Computed values

Formula	Space group	Case	Method	Result	experimental value
IrCoSi₂	P2₁	(100) face, 9.2 Å film	RPBE	work function 4.68 eV	-
MgNiF₄	Cmmm	-	PBEsol	net moment 0.33 μB per atom	-
LaSbO₄	Pbcn	(010) face, 12.9 Å film	PBE0@PBE	calculated band gap 5.17 eV	-
Re₁₈SeN₅	P1	close pair	PBEsol	shortest distance between the two Se atoms 2.870 Å	-
monoclinic CoGe	C2/m	(100) face, 17.1 Å film	MS2	density of states within about 0.2 eV of the Fermi level 0.543 states/eV per atom	-
TaSiC2	P63mc	neutral F interstitial, 32-atom cell, from the pure elements	PET-MAD-S 1.6 (machine-learned potential)	defect formation energy -1.77 eV	-
AgSnSe2	R-3m	In substituting for Sn, 1 in 7	PBE	density of states within about 0.4 eV of the Fermi level 0.275 states/eV per atom	-
beta-Si₃N₄	-	substitutional vanadium on the silicon site, 1 in 12	PBEsol	calculated widest gap near the Fermi level 1.486 eV; calculated gap between filled and empty levels 0.103 eV	undoped Si3N4 (amorphous): band gap 5.0 eV (298 K)